Calculated properties

Q: What does r2SCAN+rVV10 give for Ga2GeSb (R3m)?
A: The ΔH<sub>f</sub> is -0.03 eV atom⁻¹.

Task: estimate the r2SCAN result for the (311) surface of manganese beryllium carbide Mn<sub>3</sub>Be<sub>3</sub>C (Fd-3m).
Answer: surface energy σ 2.43 J/m^2

Task: estimate the HSE06 result for KSiB<sub>3</sub> (R-3m).
Answer: theoretical direct band gap 3.26 eV

Q: What does r2SCAN give for the copper molybdenum oxide Cu<sub>2</sub>MoO<sub>3</sub> (P2<sub>1</sub>/m) (NM calculation)?
A: The ρ is 5.91 g/cm³, the cohesive energy per atom is 4.98 eV atom⁻¹ and the D(E<sub>F</sub>) is 0.187 per eV per atom.

Q: What does HSE06 give for AlSeF7 (P3)?
A: The theoretical direct band gap is 7.94 eV and the bandgap calculated with spin–orbit coupling (SOC) is 7.57 eV.

Q: What does r2SCAN+U give for the beryllium manganese oxide BeMn<sub>3</sub>O<sub>4</sub> (Pmn2<sub>1</sub>)?
A: The shear modulus is 41 GPa and the E-modulus is 112 GPa.

Task: estimate the r2SCAN result for ordered Ba<sub>0.75</sub>Sr<sub>0.25</sub>MgF<sub>4</sub> (Cm).
Answer: theoretical band gap 7.80 eV

Task: estimate the r2SCAN+rVV10 result for K<sub>2</sub>VO<sub>2</sub>S (Cmcm) (remark: the magnetic order is undecided).
Answer: magnetic moment per atom 0.17 μB per atom

Task: estimate the r2SCAN result for the (001) surface of Na<sub>3</sub>BI<sub>6</sub> (C2/m).
Answer: surface energy σ 0.03 J/m^2

Q: What does r2SCAN give for ScGeBO<sub>5</sub> (P3<sub>1</sub>)?
A: The ΔH<sub>f</sub> is -2.60 eV atom⁻¹.

Task: estimate the r2SCAN result for the (110) surface of CsMgAlF6 (Imma).
Answer: surface energy σ 0.74 J/m^2

Q: What does r2SCAN give for the manganese molybdenum nitride MnMoN (P4/nmm)?
A: The magnetic moment per atom is 0.00 μB per atom.